{"formula": "4H-silicon carbide", "case": "V_{C}-H_{i} complex, 4H host, C1-symmetric defect of net charge -1", "xc": "r²SCAN", "mean distance from H to 2 Si neighbours (for the defect's H, 96-site cell) [Å]": 1.620, "net spin moment [μB]": 0}